O vacancy near the interface of SiO2-on-Si(001) (structure model 2), 0.2 Å from interface 1 in a-SiO2, coordinated by 2 Si by HISS (remark: one site in one model; shallow levels aren't counted) → equilibrium charge state for any Fermi level position in the Si gap 0.00 e